First-principles data

With r2SCAN+rVV10, we obtain for the band of the skeletal bend at C bonded to O and Ru (mixed with the skeletal bend at C bonded to three C and Ru; skeletal bend at Ru bonded to six C and O; the 3rd highest in wavenumber of 3 such; one mode per cell) at the reacting site after the step Ru(dmbd)(CO)3 → Ru(dmbd)(CO)2* + CO (dmbd = 2,3-dimethylbutadiene) on hydroxylated α-Al2O3(0001), with 15.3 bridging OH per nm² (1.4 nm² cell) (remark: such values missed their lab check in r2SCAN+rVV10; the product may have lower forms; less sure, as it couples to atoms that were held) a harmonic wavenumber of 433 cm⁻¹.

Calculations on the band of the antisymmetric N-H stretch of weakly hydrogen-bonded NH2 bonded to Si (one mode per cell) at the reacting site before the step N-H* + B2H6 → N-B2H5* + H2 on (0001) surface of β-Si₃N₄ bearing 6.0 NH₂ and 6.0 NH per square nanometer (cell covering 1.5 square nanometres) with r2SCAN+rVV10 (remark: such values missed their lab check in r2SCAN+rVV10) yield a harmonic wavenumber of 3601 cm⁻¹ and a harmonic frequency with H replaced by D of 2654 cm⁻¹.